Calculated properties

* ZrCuSi₂ [P4/nmm, #129]: GGA-PBE lowest optical phonon at the zone centre (negative if imaginary) 137.5 cm⁻¹
* WS₂, two-dimensional (2D) nanosheet, -0.5% uniaxial strain along the shortest lattice vector: Stillinger-Weber (force field) lowest optical phonon at the zone centre (negative if imaginary) 276.8 cm⁻¹
* Na₃BiO₄ [I4̄2m, #121]: r²SCAN lowest optical phonon at the zone centre (negative if imaginary) 137.2 cm⁻¹
* Sc₂O₃ [R3m, #160]: GGA-PBEsol lowest optical phonon at the zone centre (negative if imaginary) 137.3 cm⁻¹, mean electronic relative permittivity 4.726, long-wavelength refractive index (mean over directions) 2.174, birefringence (extraordinary less ordinary index) -0.062; vs expt.: Sc2O3 (Ia-3): electronic permittivity 3.96 (square of refractive index), refractive index 1.994 (at 589 nm)
* cubic LaAlO₃ [Pm3̄m, #221]: GGA-PBE lowest optical phonon at the zone centre (negative if imaginary) 134.7 cm⁻¹, mean electronic relative permittivity 4.811; vs expt.: LaAlO3 (phase not stated): electronic permittivity 4
* FeCoPd₂ [Fm3̄m, #225]: GGA-PBEsol lowest optical phonon at the zone centre (negative if imaginary) 140.0 cm⁻¹
* Pb3CdSn2Se6 [Cmmm]: SevenNet-0 (machine-learned potential) lowest optical phonon at the zone centre (negative if imaginary) -64.25 cm⁻¹
* fluorite-type Al2Cu [Fm-3m], at 10 GPa: PBE+D3 lowest optical phonon at the zone centre (negative if imaginary) 309.5 cm⁻¹